Computed values

CaCd3 in Pm-3m, (111) surface, 13.2 Å film
functional: revPBE
theoretical energy band gap: 0.00 eV